Simulation summary

formula & symmetry & case & theory & calculated band gap in the photodiode [eV] \\
\hline
orthorhombic LaInO3 & Pnma & wavelength: 193, thickness: 2000, diameter: 80, bias: 5, gap: HSE06, bands: semilocal & HSE06, with r²SCAN's spin-orbit correction & 4.34 \\